DFT results

Compound, Symmetry, Case, Method, Remark, Result
dissociation of adsorbed CH3NC(CH3)O into adsorbed CH3C(O)NCH2 and H on Ir(111), -, -, harmonic transition-state theory on r2SCAN+rVV10//rev-vdW-DF2, the same calculation in rev-vdW-DF2 missed its lab check on barriers, "200 °C forward rate constant, log10(k/s⁻¹) 5.2; 300 °C forward rate constant, log10(k/s⁻¹) 6.5; 400 °C forward rate constant, log10(k/s⁻¹) 7.3; lg(k_rev/s⁻¹) at 300 °C, site-normalised, unit coverages 4.5"
a Si dangling bond (backed by three C) near the interface of SiO2 on the polar faces of 4H-SiC (model 3), -, "0.7 Å into the 4H-SiC from interface 1, the Si face, (0001), of 4H-SiC against SiO2", DFT-HSE06, one site in one model; this method failed its lab check, thermodynamic transition level ε(+1/0) relative to the 4H-SiC valence band maximum 1.54 eV; +1/0 defect level measured down from the conduction-band bottom of 4H-SiC 1.59 eV; thermodynamic transition level ε(+1/0) relative to the valence band maximum of amorphous SiO2 4.06 eV; CTL (+1/0) depth below the a-SiO2 CBM 3.41 eV; thermodynamic transition level ε(0/-1) relative to the 4H-SiC valence band maximum 2.84 eV; 0/-1 defect level measured down from the conduction-band bottom of 4H-SiC 0.30 eV
H2 adsorbed on Si-terminated PtSi(011) (axes b < a < c), -, -, optB88-vdW//rev-vdW-DF2, the same calculation in rev-vdW-DF2 missed its lab check, binding energy to the surface (negative if bound) -0.07 eV
Cu, Fm-3m, "in shear on (111) along [-1-12], other stresses relaxed", DFT-r2SCAN, this method missed its lab check; in r2SCAN an instability sets in before the peak, "τ_ideal (true shear stress, first peak) 10.3 GPa; theoretical shear strength normalised by the shear modulus 0.274"